DFT results

## Ge$_{2}$NCl, 2D sheet, +2% biaxial strain in its plane
SCAN results
electron affinity: 4.02 eV

## CdPbO$_{2}$ (cadmium lead oxide), 2D sheet
MS2 results
remark: doubtful
electron affinity: 2.45 eV

## GeS, 2D sheet, +3% biaxial strain in its plane
rSCAN results
remark: doubtful: it relaxed to a cell whose proportions differ from the given one's by over 8%
electron affinity: 3.29 eV

## Na$_{2}$H$_{6}$SnS$_{6}$, 2D sheet
PBEsol results
electron affinity: 2.97 eV